Formula & Space group & System & Theory & Remark & Result \\
\hline
MnFePd2 & I4/mmm & - & HSE06 & not the ground state & D(E) averaged from about 0.2 eV below to about 0.2 eV above EF 0.415 states/eV per atom; spin polarisation near the Fermi level -56.75 %; c11 147.2 GPa; c12 163.3 GPa; c13 125.3 GPa; c33 181.2 GPa \\
ZrSiGe2 & Pmm2 & - & LDA & - & D(E) averaged from about 0.2 eV below to about 0.2 eV above EF 0.476 states/eV per atom \\
tetragonal InLa2Pd2 & P4/mbm, No. 127 & - & HSE06 & doubtful & D(E) averaged from about 0.2 eV below to about 0.2 eV above EF 0.351 states/eV per atom \\
hexagonal CMgMoTi & P6_3mc, No. 186 & - & PBEsol & - & D(E) averaged from about 0.2 eV below to about 0.2 eV above EF 0.653 states/eV per atom; Voigt–Reuss–Hill shear modulus 81.03 GPa; VRH-averaged elastic modulus E 199.9 GPa; c11 274.9 GPa; c12 83.13 GPa; c13 53.95 GPa \\
tetragonal AlAu2BO4 & I-4, No. 82 & - & r2SCAN & - & D(E) averaged from about 0.2 eV below to about 0.2 eV above EF 0.393 states/eV per atom \\
cubic AgCs2F6Na & Fm-3m, No. 225 & - & MS-B86bl & doubtful: the average over energy may be far from the value at the Fermi level itself, and can even change the other way & D(E) averaged from about 0.2 eV below to about 0.2 eV above EF 0.987 states/eV per atom \\
tetragonal RhRuZr6 & I4/mmm, No. 139 & -3.6% biaxial strain in the (001) plane & r2SCAN & - & D(E) averaged from about 0.2 eV below to about 0.2 eV above EF 0.954 states/eV per atom; total energy per atom referenced to zero strain 31.66 meV per atom; half-trace of the in-plane stress tensor (compression negative) -6.485 GPa \\
HfZrCuNiSn4 & Pmm2 & - & PBEsol & - & D(E) averaged from about 0.2 eV below to about 0.2 eV above EF 0.544 states/eV per atom \\
tetragonal Ba2BiN6Sc & P4/mmm, No. 123 & - & HISS & - & D(E) averaged from about 0.2 eV below to about 0.2 eV above EF 0.692 states/eV per atom \\
orthorhombic N3Nb2Ti & Immm, No. 71 & - & r2SCAN & - & D(E) averaged from about 0.2 eV below to about 0.2 eV above EF 0.418 states/eV per atom \\
trigonal MoNb2Se4Te2 & P3m1, No. 156 & -1.5% uniaxial strain along [1-100] & OFR2 & - & D(E) averaged from about 0.2 eV below to about 0.2 eV above EF 0.785 states/eV per atom \\
trigonal CdSSn & P3m1, No. 156 & +2.4% biaxial strain in the (0001) plane, other dimensions held & LDA & - & D(E) averaged from about 0.2 eV below to about 0.2 eV above EF 0.315 states/eV per atom; mean Fermi speed 6.584 10⁵ m/s \\